DFT results

r2SCAN with HSE06 band edges gives Ca vacancy in Ca4GeP4 (P42/nmc) (in the growth that favours it most) (remark: further charges may be stable) a formation energy with Fermi level at valence band top (charge +2) of 1.68 eV, a formation energy with Fermi level at valence band top (charge 0) of 2.87 eV and a formation energy with Fermi level at valence band top (charge -2) of 3.78 eV. r2SCAN+rVV10 with HSE06 band edges predicts that Cu_Bi in emplectite (BiCuS2) (at the defect's most favorable μ limit) (remark: further charges may be stable) has a formation energy with Fermi level in mid gap of 0.57 eV. r2SCAN+U predicts that the (101) surface plane of NiV2Te2O10 (P-1) (top layer a half-occupied layer of Te, then O) has a surface energy of 0.63 J/m². r2SCAN gives the (101) surface plane of BaNi2Ge2 (barium nickel germanide) (I4/mmm) (top layer a half-occupied layer of Ba, then Ni) a work function of 2.53 eV. HSE06 gives the Si_Sc–Mg_Sc pair in bixbyite Sc2O3 (remark: the host may rearrange around Mg_Sc(+1)) a binding energy (positive if they attract) (Mg_Sc(+1) + Si_Sc(+1) → Mg_Sc–Si_Sc(+2)) of 0.81 eV. r2SCAN with HSE06 band edges predicts that C_O in rock-salt SrO (Fm-3m) (at the defect's most favorable μ limit) (remark: further charges may be stable) has a formation energy with Fermi level at valence band top (charge -2) of 10.87 eV. r2SCAN gives the (100) surface of Fe6AlGe (P4/mmm) (ending in Fe2AlGe over 4 Fe) a work function of 4.56 eV. r2SCAN+U+rVV10 gives NiTeO4 (P2/m) a layer thickness between outermost nuclei of 2.13 Å, a layer spacing in the crystal of 4.40 Å and a shortest contact between layers of 2.99 Å. r2SCAN+U predicts that the (11-1) surface plane of fergusonite CeNbO4 (top layer O, then Nb) has an outer atoms move out from slab middle (O) of 0.55 Å. r2SCAN+rVV10 with HSE06 band edges gives H_i in Ba2AsSe3Br (Pnma) (at the defect's most favorable μ limit) a formation energy with Fermi level at valence band top (charge +1) of 0.51 eV, a formation energy with Fermi level at valence band top (charge 0) of 1.75 eV and a formation energy with Fermi level at valence band top (charge -1) of 3.09 eV. r2SCAN gives the (01-12) surface plane of KTe3O6F (R-3) (top layer Te, then O, from the bulk band edges) an ionization energy of 6.69 eV. r2SCAN predicts that the Si_As–Mg_Ga pair in zinc-blende GaAs (F-43m) has a transition level above valence band (0/-1) of 0.01 eV and a transition level above valence band (-1/-2) of 0.62 eV. HSE06 predicts that the (101) surface of BaCdSbF (P4/nmm) (ending in Sb over CdF, from the bulk band edges) has an ionization energy of 4.40 eV. r2SCAN gives the random-alloy phase of Co2MnGe0.75Ga0.25 (Fm-3m) a formation energy of -0.27 eV per atom. r2SCAN+rVV10 predicts that the (010) surface of Mg2CdZn2Se5 (Imm2) (ending in ZnSe over CdSe, from the bulk band edges) has an ionization energy of 6.12 eV. r2SCAN with HSE06 band edges gives Al_Ge in Cd2GeSiP4 (I-4) (at the defect's most favorable μ limit) a formation energy with Fermi level in mid gap of 0.02 eV. HSE06 predicts that Sr on Hf's site next to Sr on Hf's site in monoclinic HfO2 (P21/c) (remark: shallow levels aren't counted) has a lowest stable charge of -4 e. HSE06 gives Sn on Ga's site next to Zn on Ga's site in β-Ga2O3 (C2/m) (remark: shallow levels aren't counted) a highest stable charge of 2 e and a lowest stable charge of 0 e. r2SCAN predicts that the (001) surface of K2CdPb (Cmcm) (ending in half a plane of Cd over K2Pb, from the bulk band edges) has an electron affinity of 2.91 eV. r2SCAN with HSE06 band edges predicts that Co_Mg in Ca2MgO3 (calcium magnesium oxide) (P-3m1) has a transition level above valence band (+2/+1) of 0.77 eV, a transition level below conduction band (+2/+1) of 4.96 eV, a transition level above valence band (+1/0) of 1.63 eV, a transition level below conduction band (+1/0) of 4.10 eV, a transition level above valence band (0/-1) of 3.90 eV and a transition level below conduction band (0/-1) of 1.83 eV. HSE06 predicts that the V_Si–V_Si pair in 4H-SiC (P6_3mc) (remark: v_Si–v_Si(-2) can rearrange into a lower defect; v_Si can rearrange into a lower defect) has a binding energy (positive if they attract) (v_Si(-1) + v_Si(-1) → v_Si–v_Si(-2)) of -0.67 eV. r2SCAN with HSE06 band edges gives Li2GeO3 (Cmc21) (remark: only lower bounds) a p type limit above valence band of 1.31 eV. HSE06 gives the Y_La–N_O pair in hexagonal La2O3 (P-3m1) (remark: the host may rearrange around N_O–Y_La(+2)) a transition level above valence band (+2/0) of 2.10 eV and a transition level below conduction band (+2/0) of 3.20 eV. r2SCAN with HSE06 band edges predicts that interstitial H in Ga3AlO6 (R-3) (in the growth that favours it most) has a formation energy with Fermi level at valence band top (charge +1) of -1.92 eV and a formation energy with Fermi level at valence band top (charge -1) of 7.86 eV. r2SCAN gives the random-alloy phase of MnAl1−xIrx (x = 0.25) (P4/mmm) a mean nearest neighbour distances (Mn–Al) of 2.69 Å, a mean nearest neighbour distances (Mn–Ir) of 2.70 Å, a mean nearest neighbour distances (Al–Al) of 2.80 Å, a mean nearest neighbour distances (Al–Ir) of 2.70 Å and a mean nearest neighbour distances (Ir–Ir) of 2.84 Å. r2SCAN with HSE06 band edges gives Mg_Na in Na14Cd2O9 (sodium cadmium oxide) (P-3) (6g site at (0.04, 0.36, 0.09), under growth conditions most favorable to the defect) a formation energy with Fermi level in mid gap of 0.13 eV. HSE06 gives Si_i in Bi2Si3O9 (P6_3/m) a transition level above valence band (-1/-2) of 4.79 eV, a transition level below conduction band (-1/-2) of 0.29 eV, a transition level above valence band (-2/-3) of 4.89 eV and a transition level below conduction band (-2/-3) of 0.20 eV. r2SCAN with HSE06 band edges gives P_S in Cu4Zr7S16 (copper zirconium sulfide) (R3m) (9b (0.17, 0.83, 0.26)) an emission width at 300 K (hole capture at charge -1) of 0.27 eV. r2SCAN predicts that neutral V_Zn in Zn4TeSe2S (I-42m) (Zn-rich limit) has a formation energy of 3.35 eV. r2SCAN gives the (10-10) surface of SnGe (P63mc) (ending in SnGe over SnGe) a surface energy of 0.70 J/m². r2SCAN+rVV10 gives the (001) surface plane of Sr2CaSbN (P4/mmm) (top layer a half-occupied layer of Sr2N, then CaSb) a tensile surface stress averaged over directions of 0.9 N/m. HSE06 predicts that Sb_Se in GaSe2 (gallium selenide) (P1) (Wyckoff position 1a (0.4, 0.49, 0.43)) has a transition level above valence band (+1/0) of 0.87 eV, a transition level below conduction band (+1/0) of 0.73 eV, a transition level above valence band (0/-1) of 1.03 eV and a transition level below conduction band (0/-1) of 0.57 eV.